At the HSE06 + spin-orbit coupling level, holes in YPS (space group Pnma) shows a Seebeck coefficient at 600 K (doping 1e+18 per cm³) of 667 μV/K, a Seebeck coefficient at 600 K (doping 1e+19 per cm³) of 474 μV/K, a Seebeck coefficient at 600 K (doping 1e+20 per cm³) of 280 μV/K and a Seebeck coefficient at 600 K (doping 1e+21 per cm³) of 117 μV/K.
According to HSE06 + spin-orbit coupling, holes in BiIrTe (space group P213) has a Seebeck coefficient at 600 K (doping 1e+18 per cm³) of 602 μV/K, a Seebeck coefficient at 600 K (doping 1e+19 per cm³) of 406 μV/K, a Seebeck coefficient at 600 K (doping 1e+20 per cm³) of 220 μV/K and a Seebeck coefficient at 600 K (doping 1e+21 per cm³) of 81 μV/K.
At the r2SCAN + spin-orbit coupling level, hole-type charge carriers in MgTe₂Zn (space group P3m1, #156) shows a Seebeck coefficient at 600 K (doping 1e+18 per cm³) of 578 μV/K, a Seebeck coefficient at 600 K (doping 1e+19 per cm³) of 383 μV/K, a Seebeck coefficient at 600 K (doping 1e+20 per cm³) of 206 μV/K and a Seebeck coefficient at 600 K (doping 1e+21 per cm³) of 68 μV/K.
At the HSE06 + spin-orbit coupling level, electrons in Mg3CdTe4 (space group P-4m2) shows a Seebeck coefficient at 600 K (doping 1e+18 per cm³) of -361 μV/K, a Seebeck coefficient at 600 K (doping 1e+19 per cm³) of -176 μV/K and a Seebeck coefficient at 600 K (doping 1e+20 per cm³) of -56 μV/K.
At the HSE06 + spin-orbit coupling level, holes in beta-PbO2 (space group P42/mnm) shows a Seebeck coefficient at 600 K (doping 1e+18 per cm³) of -32 μV/K, a Seebeck coefficient at 600 K (doping 1e+19 per cm³) of 2 μV/K, a Seebeck coefficient at 600 K (doping 1e+20 per cm³) of 242 μV/K and a Seebeck coefficient at 600 K (doping 1e+21 per cm³) of 196 μV/K.
At the r2SCAN + spin-orbit coupling level, holes in ZrGe2O6 (space group C2/c) shows a Seebeck coefficient at 600 K (doping 1e+18 per cm³) of 776 μV/K, a Seebeck coefficient at 600 K (doping 1e+19 per cm³) of 577 μV/K, a Seebeck coefficient at 600 K (doping 1e+20 per cm³) of 380 μV/K and a Seebeck coefficient at 600 K (doping 1e+21 per cm³) of 187 μV/K.
According to r2SCAN + spin-orbit coupling, hole-type charge carriers in O₉S₂Zn₃ (space group P2₁/m, #11) has a Seebeck coefficient at 600 K (doping 1e+18 per cm³) of 700 μV/K, a Seebeck coefficient at 600 K (doping 1e+19 per cm³) of 502 μV/K, a Seebeck coefficient at 600 K (doping 1e+20 per cm³) of 305 μV/K and a Seebeck coefficient at 600 K (doping 1e+21 per cm³) of 118 μV/K.
According to r2SCAN + spin-orbit coupling, electrons in ZrNiH3 (space group Cmcm) (remark: The undoped crystal's own electrons and holes change the coefficient by 10 μV/K or more up to 10²¹ per cm³ at 300 K, up to 10²¹ at 600 K and up to 10²¹ at 900 K, and the second set's often at heavier doping and lower temperature too. Those values, of which some even have their sign reversed, hang on the overlap, and on giving electrons and holes the same relaxation time. r2SCAN can close a real gap) has a Seebeck coefficient at 600 K (doping 1e+18 per cm³) of 2 μV/K, a Seebeck coefficient at 600 K (doping 1e+19 per cm³) of 2 μV/K, a Seebeck coefficient at 600 K (doping 1e+20 per cm³) of 2 μV/K and a Seebeck coefficient at 600 K (doping 1e+21 per cm³) of 2 μV/K.
According to HSE06 + spin-orbit coupling, hole-type charge carriers in LaO₃Sc (space group R3̄c, #167) has a Seebeck coefficient at 600 K (doping 1e+18 per cm³) of 678 μV/K, a Seebeck coefficient at 600 K (doping 1e+19 per cm³) of 481 μV/K, a Seebeck coefficient at 600 K (doping 1e+20 per cm³) of 301 μV/K and a Seebeck coefficient at 600 K (doping 1e+21 per cm³) of 192 μV/K.
At the HSE06 + spin-orbit coupling level, CB electrons in BaO₇Te₂Zn (space group Ama2, #40) shows a Seebeck coefficient at 600 K (doping 1e+18 per cm³) of -656 μV/K, a Seebeck coefficient at 600 K (doping 1e+19 per cm³) of -457 μV/K, a Seebeck coefficient at 600 K (doping 1e+20 per cm³) of -259 μV/K and a Seebeck coefficient at 600 K (doping 1e+21 per cm³) of -65 μV/K.
At the HSE06 + spin-orbit coupling level, electrons in K3Na2LiTeO6 (space group Cc) shows a Seebeck coefficient at 600 K (doping 1e+18 per cm³) of -482 μV/K, a Seebeck coefficient at 600 K (doping 1e+19 per cm³) of -286 μV/K and a Seebeck coefficient at 600 K (doping 1e+20 per cm³) of -116 μV/K.
At the r2SCAN + spin-orbit coupling level, electrons in CaLu2O4 (space group Cmcm) shows a Seebeck coefficient at 600 K (doping 1e+18 per cm³) of -555 μV/K, a Seebeck coefficient at 600 K (doping 1e+19 per cm³) of -358 μV/K, a Seebeck coefficient at 600 K (doping 1e+20 per cm³) of -172 μV/K and a Seebeck coefficient at 600 K (doping 1e+21 per cm³) of -48 μV/K.
At the HSE06 + spin-orbit coupling level, electrons in GaAl2P3 (space group Cc) shows a Seebeck coefficient at 600 K (doping 1e+18 per cm³) of -562 μV/K, a Seebeck coefficient at 600 K (doping 1e+19 per cm³) of -366 μV/K, a Seebeck coefficient at 600 K (doping 1e+20 per cm³) of -180 μV/K and a Seebeck coefficient at 600 K (doping 1e+21 per cm³) of -60 μV/K.
At the r2SCAN + spin-orbit coupling level, CB electrons in La₄N₂S₃ (space group C2/m, #12) shows a Seebeck coefficient at 600 K (doping 1e+18 per cm³) of -633 μV/K, a Seebeck coefficient at 600 K (doping 1e+19 per cm³) of -435 μV/K, a Seebeck coefficient at 600 K (doping 1e+20 per cm³) of -238 μV/K and a Seebeck coefficient at 600 K (doping 1e+21 per cm³) of -58 μV/K.
At the r2SCAN + spin-orbit coupling level, electrons in GaZr2(PO4)3 (space group R-3c) (remark: The electrons are so heavy that they may hop rather than move in bands, which the calculation assumes) shows a Seebeck coefficient at 600 K (doping 1e+18 per cm³) of -797 μV/K, a Seebeck coefficient at 600 K (doping 1e+19 per cm³) of -598 μV/K, a Seebeck coefficient at 600 K (doping 1e+20 per cm³) of -400 μV/K and a Seebeck coefficient at 600 K (doping 1e+21 per cm³) of -203 μV/K.
At the r2SCAN + spin-orbit coupling level, hole-type charge carriers in Au₃S₃Sb (space group R3c, #161) shows a Seebeck coefficient at 600 K (doping 1e+18 per cm³) of 603 μV/K, a Seebeck coefficient at 600 K (doping 1e+19 per cm³) of 407 μV/K, a Seebeck coefficient at 600 K (doping 1e+20 per cm³) of 228 μV/K and a Seebeck coefficient at 600 K (doping 1e+21 per cm³) of 112 μV/K.